First-principles data

Within HSE, SnGe₆Si (No. 160) (remark: doubtful) is found to have a computed band gap of 0.2 eV.

Within TASK, barium metatantalate (BaTa₂O₆) (No. 162) ((0001) plane strained biaxially by -0.8%) is found to have a computed band gap of 5.4 eV. In experiments on unstrained BaTa2O6 (orthorhombic), the band gap is 4.1 eV.

Within HSE, SrMg₂As₂ (strontium magnesium arsenide) (No. 139) is found to have a computed band gap of 1.0 eV.

Within r²SCAN50, Cd₄MgSeTe₄ (No. 160) is found to have a computed band gap of 3.7 eV.